Calculated properties

According to DFT-HSE06, interstitial Cu at the Σ5 (210)[001] symmetric tilt grain boundary in diamond-cubic Si (charge +1, one solute atom per 0.99 nm²) (remark: not checked against measurements; no finite-size charge correction) has a segregation energy from an interstitial site in bulk Si (negative if bound) (most stable site) of -0.51 eV.